Simulation summary

We ran r²SCAN on Ba4Fe4O11 in Cmmm and found that its largest atomic moment is 3.76 μB, its magnetisation is 0.00 T and its lead of parallel spins over the best other order is -161 meV per magnetic atom. We ran r²SCAN on LaZnGa in P63/mmc and found that its net moment is 0.0 μB per atom. When BiLuTi in I4/mmm is calculated with r²SCAN, the shear modulus is 37 GPa and the Young's modulus is 94 GPa. We ran r²SCAN on Al2PdSr in Cmcm (element: H) and found that its mean binding energy of H in the voids is 0.53 eV per atom, its swelling on filling with H is 3.7 %, its H atoms taken up per formula unit is 2, its energy above rivals once filled with H is 46 meV per atom and its size of the change of volume for each H atom added is 1.7 Å³. We ran GGA-PBE on β-GaSe in P63/mmc and found that its density is 4.30 g/cm³, its energy above competing phases is -92 meV/atom and its cohesive energy is 3.22 eV/atom. In experiments on GaSe (P63/mmc), the density is 5.03 g/cm³ (hexagonal). We ran r²SCAN on BaBeO6Si2 in P1 and found that its density is 4.06 g/cm³, its energy above competing phases is 68 meV/atom and its cohesive energy is 6.32 eV/atom. We ran r²SCAN on Cl2Fe4O8Sr3 in C2/m and found that its density is 4.29 g/cm³, its energy above competing phases is 54 meV/atom and its cohesive energy is 5.14 eV/atom. We ran r²SCAN on BaBiCuS3 in P4/nmm and found that its density is 5.81 g/cm³, its energy above competing phases is 59 meV/atom and its cohesive energy is 3.88 eV/atom. We ran HSE06 on La3SbSe3 in Cc and found that its computed least direct gap is 1.31 eV. When CrN4Ti3 in Pm-3m is calculated with GGA-PBE, the energy of formation is -1.4 eV per atom. When B2Ir5La2Pb in P4/mbm is calculated with r²SCAN, the net moment is 0.0 μB per atom. We ran r2SCAN+D4 on O2Te in Pnna and found that its computed band gap is 2.8 eV. Experimentally, O2Te (α, P41212) has an optical gap of 3.75 eV. We ran r²SCAN on Rb2AgRhF6 in Fm-3m and found that its density is 5.04 g/cm³, its energy above competing phases is -44 meV/atom and its cohesive energy is 3.77 eV/atom. When Ge2LiO6Sc in R3 is calculated with HSE06, the computed band gap is 4.9 eV. We ran r²SCAN on Cs2PbF6 in Fm-3m and found that its shear modulus is 5 GPa and its Young's modulus is 14 GPa. We ran HSE06 on K2MnPdF6 in P21/c and found that its computed band gap is 2.7 eV.